- a-Al2O3/a-InGaZn4O7 interface with a nearby oxygen vacancy, layer: amorphous InGaZn4O7, distance from interface 1: 2.2 Å, bonded atoms: 4 Zn: TASK (remark: one site in one model; shallow levels aren't counted; a lower structure may be missing) stable charge state at the a-InGaZn4O7 VBM 2 e, q at EF = E_CBM of amorphous InGaZn4O7 0.00 e